DFT results

According to PBEsol+DMFT, Cu_Mn in Cs2MnSnTe4 in P-1 (1 of 4 replaced) has a long-time d-shell moment in the paramagnet (maximum over sites) of 4.801 Bohr magnetons and a highest instantaneous on-site magnetic moment of the d electrons of 4.822 Bohr magnetons.
According to PBEsol+DMFT, Al_Ge in BaRh3Ge2 in P6/mmm (1 of 12 replaced) has a long-time d-shell moment in the paramagnet (maximum over sites) of 0.045 Bohr magnetons and a highest instantaneous on-site magnetic moment of the d electrons of 1.119 Bohr magnetons.
At the PBEsol+DMFT level, Si_Ga in PdGaO2 in P6_3/mmc (12.5% Si-doped) shows a long-time d-shell moment in the paramagnet (maximum over sites) of 0.176 Bohr magnetons and a highest instantaneous on-site magnetic moment of the d electrons of 0.872 Bohr magnetons.
According to PBEsol+DMFT, the (110) face of MnNi2Zn in Fm-3m (film thickness 8.0 Å) has a long-time d-shell moment in the paramagnet (maximum over sites) of 3.786 Bohr magnetons and a highest instantaneous on-site magnetic moment of the d electrons of 3.878 Bohr magnetons.
At the PBEsol+DMFT level, Sc2FeRh5B2 in P4/mbm shows a long-time d-shell moment in the paramagnet (maximum over sites) of 2.855 Bohr magnetons and a highest instantaneous on-site magnetic moment of the d electrons of 2.994 Bohr magnetons.
According to PBEsol+DMFT, MoCo5 in P-62m has a long-time d-shell moment in the paramagnet (maximum over sites) of 0.435 Bohr magnetons and a highest instantaneous on-site magnetic moment of the d electrons of 1.777 Bohr magnetons.
According to PBEsol+DMFT, the (110) face of TiMnRhGe in F-43m (film thickness 8.4 Å) has a long-time d-shell moment in the paramagnet (maximum over sites) of 2.836 Bohr magnetons and a highest instantaneous on-site magnetic moment of the d electrons of 3.163 Bohr magnetons.
According to PBEsol+DMFT, PtCo2RuAl4 in I4/mmm has a long-time d-shell moment in the paramagnet (maximum over sites) of 0.228 Bohr magnetons, a highest instantaneous on-site magnetic moment of the d electrons of 1.339 Bohr magnetons and a m*/m_band of 1.314.